r2SCAN meta-GGA gives the Y$_{6}$Co$_{2}$Zn (100) surface [Immm] (outermost layer Y, subsurface Y and Y$_{2}$Co$_{2}$Zn) a vacuum work function of 2.92 eV.